Computed values

compound; theory; remark; segregation energy of the defect from the RhAl lattice interior (negative = trapped at the boundary) [eV]
diffusion of the interstitial H along the Σ3 (111)[1-10] symmetric tilt grain boundary in CsCl-type RhAl; r2SCAN; not checked against measurements; -0.94